{"compound": "orthorhombic SnPb2SiGe4", "space_group": "Amm2", "method": "PBE", "atomic volume [Å³/atom]": 29.4}
{"compound": "pseudobrookite-type trititanium pentoxide", "system": "(001)-oriented surface, d_slab = 9.9 Å", "method": "MACE-MPA-0 (machine-learned potential)", "surface formation energy [J/m²]": 0.85}